With r2SCAN+rVV10, we obtain for MoF6 adsorbed on θ-TaN(0001), with a full layer of NH in the places of the next N (coverage 1.12 per nm², intact) (remark: an idealized termination; a bond of the surface opens) a shortest bond from adsorbate Mo to surface Ta of 2.63 Å, a shortest bond from adsorbate F to surface Ta of 2.14 Å, a shortest hydrogen bond (N-H···F, from the surface's H to the acceptor) of 2.01 Å and a largest change in Mo-F bond length on adsorption of 0.294 Å.